Simulation summary

Nb_4 on single-layer MoSe2, lowest-energy structure lying parallel to the surface / r2SCAN+rVV10 / shortest Nb-Nb distance in the cluster: 2.26 Å / min. distance to a surface selenium atom: 2.54 Å / qB(cluster): 1.41 e / net spin magnetization of the cluster by Hirshfeld partitioning: 1.1 Bohr magnetons / adhesion energy relative to the free cluster frozen in its supported geometry (positive = bound): 3.89 eV
cluster of 6 Nb atoms on the bare RuAl(110) surface, most stable isomer not lying flat on the surface / DFT (PBEsol) / shortest Nb-Nb distance in the cluster: 2.53 Å / min. distance to a surface ruthenium atom: 2.39 Å / qB(cluster): 1.35 e / net spin magnetization of the cluster by Hirshfeld partitioning: 0.0 Bohr magnetons / adhesion energy relative to the free cluster frozen in its supported geometry (positive = bound): 20.44 eV